Simulation summary

[DFT-HSE06] V_O near the a-Al2O3/bixbyite-In2O3(001) interface, 4.0 Å from interface 1 in a-Al2O3, coordinated by 3 Al (remark: one site in one model): total spin moment in charge state +1 = 1 μ_B, minimum Al–Al distance across the vacancy (q = +1) = 2.90 Å, largest atomic Hirshfeld spin population, on Al, charge state +1 = 0.38 μ_B
[DFT-HSE06] carbon substituting for oxygen together with added hydrogen near the amorphous Al2O3/amorphous InGaZnO4 interface, at a depth of 0.1 Å in amorphous InGaZnO4 from interface 2 (remark: one site in one model; its depth differs with its charge): total spin moment in charge state +4 = 1 μ_B, largest atomic Hirshfeld spin population, on C, charge state +4 = 0.32 μ_B
[DFT-HSE06] complex of one oxygen vacancy and 2 hydrogen atoms near the interface of Al2O3 on the cation-terminated In0.5Ga0.5As(001) surface, 0.1 Å into In0.5Ga0.5As from interface 1 (cation-terminated top (001) face of In0.5Ga0.5As, in contact with Al2O3) (remark: one site in one model): total spin moment in charge state +1 = 1 μ_B, largest atomic Hirshfeld spin population, on In, charge state +1 = 0.32 μ_B
[DFT-HSE06] near-interface As vacancy in HfO2/GaAs(110), d = 3.1 Å from interface 1 on the GaAs side, upper GaAs (110) face contacting HfO2, 4×Ga coordination (remark: one site in one model; the defect moves or rebonds away from this site): total spin moment in charge state -2 = 1 μ_B, minimum Ga–Ga distance across the vacancy (q = -2) = 2.88 Å, largest atomic Hirshfeld spin population, on Ga, charge state -2 = 0.20 μ_B
[HSE06-D3(BJ) on r²SCAN+rVV10 geometries] one N atom on free-standing monolayer H-phase MoS2 with a single S → O substitution in the upper S layer, from-above landing site: total magnetic moment = 1 μ_B, calculated Γ-point energy gap Eg in a supercell with 81 sheet atoms = 1.48 eV
[DFT-HSE06] In_Al near the a-Al2O3/a-InGa3Zn2O8 interface, 0.9 Å from interface 1 in a-Al2O3, coordinated by 6 O (remark: one site in one model): total spin moment in charge state 0 = 0.00 μ_B, minimum bond length at the In atom (In–O bond), charge state 0 = 2.014 Å, IAO-based partial atomic charge on In at total charge 0 = 1.29 e
[DFT-HSE06] a Si vacancy near the interface of SiO2 on 4H-SiC(1-100), 3.8 Å into the 4H-SiC from interface 2, at a site bonded to 4 C (remark: one site in one model): total spin moment in charge state -4 = 0.00 μ_B, minimum C–C distance across the vacancy (q = -4) = 3.38 Å
[DFT-HSE06] V_O near the interface of orthorhombic HfO2 with its (100) face on amorphous SiO2, 0.3 Å into the orthorhombic HfO2 layer from interface 1, coordinated by 2 Hf plus 1 Si (remark: one site in one model): total spin moment in charge state +2 = 0.00 μ_B, shortest Si–Hf separation across the vacancy, charge state +2 = 3.73 Å
[DFT-HSE06] interstitial H near the interface of amorphous Al2O3 on ZnO(11-20), 0.8 Å into ZnO from interface 1, charge +1 configuration bonded to 1 O, charge -1 configuration bonded to 2 Zn (remark: one site in one model; its depth differs with its charge): total spin moment in charge state +1 = 0.00 μ_B, minimum bond length at the H atom (H–O bond), charge state +1 = 0.967 Å, IAO-based partial atomic charge on H at total charge +1 = 0.38 e
[DFT-HSE06] regular As-As bond with an added O atom near the Al2O3/As-terminated GaAs(001) interface, 1.0 Å beneath the top (001) surface of GaAs, As-terminated, in contact with Al2O3, interface 1 (remark: one site in one model; the passivant doesn't stay bonded at the defect; the defect moves or rebonds away from this site): total spin moment in charge state -1 = 1 μ_B, minimum bond length at the O atom (O–Al bond), charge state -1 = 1.696 Å, IAO-based partial atomic charge on O at total charge -1 = -0.89 e, largest atomic Hirshfeld spin population, on As, charge state -1 = 0.41 μ_B
[HSE06+D3(BJ)] V_O–N pair near the amorphous Al2O3/1L MoS2 heterointerface, at a depth of 1.5 Å in amorphous Al2O3 from interface 1 (remark: one site in one model; the defect moves or rebonds away from this site; its depth differs with its charge): total spin moment in charge state +2 = 1 μ_B, minimum bond length at the N atom (N–S bond), charge state +2 = 1.558 Å, IAO-based partial atomic charge on N at total charge +2 = -0.72 e, largest atomic Hirshfeld spin population, on N, charge state +2 = 0.55 μ_B
[DFT-HSE06] interstitial H near the Si3N4/GaN(1-100) interface, 1.3 Å from interface 2 in a-Si3N4, bonded to 1 N for q = +1 and to 1 Si for q = -1 (remark: one site in one model): total spin moment in charge state -1 = 0.00 μ_B, minimum bond length at the H atom (H–Si bond), charge state -1 = 1.499 Å, IAO-based partial atomic charge on H at total charge -1 = -0.19 e
[DFT-HSE06] Si2N2O/Si(001), Si dangling bond (backed by three Si, a centre of the Pb family) with added Cl near the interface, in the silicon, 0.9 Å away from interface 1 (remark: one site in one model): total spin moment in charge state 0 = 0.00 μ_B, minimum bond length at the Cl atom (Cl–Si bond), charge state 0 = 2.093 Å, IAO-based partial atomic charge on Cl at total charge 0 = -0.22 e
[DFT-HSE06] a Ga vacancy near the interface of Al2SiO5 on GaN(0001), 6.1 Å into the GaN from interface 1, the Ga face, (0001), of GaN against Al2SiO5, at a site bonded to 4 N (remark: one site in one model): total spin moment in charge state 0 = 3 μ_B, minimum N–N distance across the vacancy (q = 0) = 3.43 Å, largest atomic Hirshfeld spin population, on N, charge state 0 = 0.65 μ_B
[HSE06-D3(BJ) on r²SCAN+rVV10 geometries] one Se guest atom on free-standing monolayer h-BN containing a four-atom pore (one N site and its three neighbours) with 6 rim O substituents, at its landing site: total magnetic moment = 2 μ_B, calculated Γ-point energy gap Eg in a supercell with 68 sheet atoms = 1.90 eV
[DFT-HSE06] a Ge vacancy near the interface of HfO2/SiO2 on Si0.75Ge0.25(001) strained to Si, 3.1 Å into the Si0.75Ge0.25 from interface 4, the lower (001) face of Si0.75Ge0.25 against SiO2, at a site bonded to 2 Ge + 2 Si (remark: one site in one model): total spin moment in charge state +1 = 1 μ_B, shortest Si–Ge separation across the vacancy, charge state +1 = 2.72 Å, largest atomic Hirshfeld spin population, on Si, charge state +1 = 0.54 μ_B
[DFT-HSE06] defect complex of an oxygen vacancy and an added nitrogen atom near the a-ZrO2/a-SiO2 heterointerface, at a depth of 1.2 Å in amorphous ZrO2 from interface 1 (remark: one site in one model; the defect moves or rebonds away from this site): total spin moment in charge state +3 = 0.00 μ_B, minimum bond length at the N atom (N–O bond), charge state +3 = 1.388 Å, IAO-based partial atomic charge on N at total charge +3 = -0.14 e
[DFT-HSE06] V_O–NH complex near the o-Hf0.5Zr0.5O2(100)/a-Al2O3 interface, at a depth of 0.0 Å in amorphous Al2O3 from interface 1 (remark: one site in one model; the passivant doesn't stay bonded at the defect): total spin moment in charge state +1 = 1 μ_B, largest atomic Hirshfeld spin population, on N, charge state +1 = 0.71 μ_B
[DFT-HSE06] carbon substituting for oxygen together with added hydrogen near the amorphous HfO2/amorphous InGaZnO4 interface, at a depth of 0.9 Å in amorphous InGaZnO4 from interface 1 (remark: one site in one model): total spin moment in charge state +1 = 0.00 μ_B
[HSE06-D3(BJ) on r²SCAN+rVV10 geometries] one H2O molecule on free-standing graphene with a trivacancy, at the equilibrium physisorption geometry (remark: the molecule can also react with the sheet): total magnetic moment = 1 μ_B
[DFT-HSE06] an O vacancy with added N near the interface of amorphous HfO2 on amorphous Al2O3, 0.1 Å into the amorphous Al2O3 from interface 1 (remark: one site in one model): total spin moment in charge state +1 = 0.00 μ_B, minimum bond length at the N atom (N–O bond), charge state +1 = 1.523 Å, IAO-based partial atomic charge on N at total charge +1 = -0.60 e
[DFT-HSE06] Ge on Si's site near the interface of SiO2 on Si0.5Ge0.5(001) strained to Si, 2.2 Å into the amorphous SiO2 from interface 1, at a site bonded to 4 O (remark: one site in one model): total spin moment in charge state 0 = 0.00 μ_B, minimum bond length at the Ge atom (Ge–O bond), charge state 0 = 1.742 Å, IAO-based partial atomic charge on Ge at total charge 0 = 1.24 e